- (001) orthorhombic dinickel germanide surface, 3.6 Å film: DFT (PBE) (remark: doubtful) density of states within about 0.2 eV of the Fermi energy 0.654 states/eV per atom